crystal; space group; functional; result
Ce2N2H; P-3m1; r²SCAN; "magnetic moment at the Ce site 0.48 μ_B; magnetic moment at the N site -0.04 μ_B"
rhombohedral Sr2Au9Bi; R-3m; r²SCAN; "minimum Au–Au interatomic distance 2.81 Å; minimum strontium–gold bond distance d_min 3.19 Å; minimum gold–bismuth bond distance d_min 3.31 Å"
monoclinic FeOsTe4; P2/m; r²SCAN; "electron m* at 5° relative to [101] 0.72 m₀; m_e*[010] 1.9 m₀; electron m* at 5° relative to [10−1] 5.5 m₀"
tetragonal Hf2ZrNb; P4/mmm; r²SCAN; volume 21.4 Å^3/atom
orthorhombic Ca2Pd4Sn3; Cmce; r²SCAN; calculated electronic band gap 0.00 eV
Ti2ZnN; P63/mmc; r²SCAN; "unscreened free-carrier plasma energy ħω_p 3.65 eV; lowest principal unscreened plasma frequency 2.79 eV; energy of the lowest-lying plasmon 15.65 eV; localised surface plasmon Q factor (−ε_1/ε_2) for 633 nm light 0.01; total solar absorptance of an opaque surface 45 %; visible transmittance T_vis at a film thickness of 10 nm 26 %"
monoclinic C2H6Br2SSe; P2_1/c; r2SCAN+rVV10; "elastic constant C44 1.7 GPa; elastic constant C55 10.6 GPa; elastic constant C66 6.5 GPa; elastic constant C15 0.0 GPa; elastic constant C25 0.9 GPa; elastic constant C35 -5.2 GPa"
orthorhombic HfNbMo; Amm2; r²SCAN; "Hf 5d orbital occupancy per atom 2.8; centroid of the occupied Hf 5d PDOS (E_F = 0) -1.43 eV; Nb 4d orbital occupancy per atom 4.3; centroid of the occupied Nb 4d PDOS (E_F = 0) -1.80 eV; Mo 4d orbital occupancy per atom 5.3; centroid of the occupied Mo 4d PDOS (E_F = 0) -2.03 eV"